First-principles data

| crystal | space group | functional | shear modulus G [GPa] | Young's modulus [GPa] |
|---|---|---|---|---|
| In9NSb8 | P1, No. 1 | r2SCAN | 23 | 59 |